Simulation summary

Compound & Space group & System & Method & Density of states within about 0.2 eV of the Fermi level [states/eV per atom] \\
\hline
RbCo2As2 & I4/mmm, tetragonal & fixed CsCo2As2 cell & MS2 & 0.373 \\